* Ru3Co6Ag5 in P3m1, no. 156: SevenNet-0 (machine-learned potential) softest optical mode frequency at q = 0 (negative if unstable) 12.54 cm-1
* LiCu3O2 in R-3m, no. 166: GGA-PBE softest optical mode frequency at q = 0 (negative if unstable) 73.74 cm-1